Calculated properties

BF adsorbed on Mo(321) precovered with 23.4 B per nm², 1.11 nm² cell | r²SCAN+rVV10//rev-vdW-DF2 (remark: the same calculation in rev-vdW-DF2 missed its lab check on clean surfaces; the layer has a lower arrangement that the search missed) | formation energy w.r.t. BH₃(g) + HF(g) + H₂(g): -2.58 eV | change in adsorption energy relative to the clean surface (positive = weaker binding): 0.34 eV
hydrogen substituting for oxygen (H_O) in amorphous InGaZnO₄ generated with a cooling rate of 270 K/ps, mean over sites, E_F = E_c, versus ½O₂ and ½H₂ | r2SCAN (remark: a learned potential made the glass; not checked against measurements) | formation energy in charge state +1: 3.07 eV